DFT results

rev-vdW-DF2 predicts that spinel Tm2CdS4 has a lattice parameter a of 11.100 Å. When Tm2CdS4 (Fd-3m) is measured, a = 11.1 Å (spinel).
r2SCAN gives α-Bi2O2(SeO3) (remark: of the electrons alone, at long wavelengths) an optical refractive index of 2.16 and a double refraction of 0.134.
B3LYP predicts that D022 VPt3 in I4/mmm, tetragonal has a lattice parameter a of 3.953 Å and a unit cell dimension c of 8.021 Å. As measured, it has a = 3.86 Å (TiAl3 type (DO22)).
MS2 predicts that sodium octaborate in P21/c, monoclinic has a formation energy per atom of -2.44 eV/atom. Experimentally, Na2B8O13 (P21/c) has a formation enthalpy of -1413.2 kcal/mol, or -2.6645 eV/atom (298 K).